Computed values

PBEsol predicts that the (100) surface of TbNi₂B₂C (space group I4/mmm) (film thickness 3.5 Å) has a work function of 4.31 eV.
PBEsol predicts that a Pb atom occupying a Ga lattice site (8-fold site) in La₂Pt₄PdGa₃ (space group C222) (1 in every 9 substituted) has a substitution energy of 0.59 eV.
HSE06 gives Ti₅Nb (space group P2/m) a density of states within about 0.4 eV of the Fermi level of 1.027 states/eV per atom.
HSE06 gives the (11-20) surface of CoAu₂AgIn (space group P3m1) (film thickness 6.5 Å) a computed band gap of 0.00 eV.